crystal  symmetry  functional  mean atomic volume [Å³/atom]
Fe3GaSi2  P6/mmm  PBEsol  13
rhombohedral ZrSeHI  #160  rev-vdW-DF2  21